Calculated properties

r²SCAN+rVV10 gives a Br atom (bonded to Hf of the surface) of reacted HBr (split into Br (on Hf) and H (on O)) on bare monoclinic HfO2(-111) (coverage 0.76 per nm²) (remark: other products may be lower) a bond length between adsorbate Br and surface Hf of 2.72 Å and a vertical distance above the highest heavy atom of the adsorbate-free surface of 1.2 Å.
r²SCAN+rVV10 gives a Br atom (bonded to Hf; one of 3 alike) of intact adsorbed HfBr4 on amorphous Al2O3 with 7.2 OH per nm² (coverage 0.90 per nm²) (remark: one small patch, and a learned potential made the glass; the surface is metastable, as it has a lower form; a bond of the surface opens) a bond distance R(Br–Hf) of 2.54 Å and a vertical distance above the highest heavy atom of the adsorbate-free surface of 2.6 Å.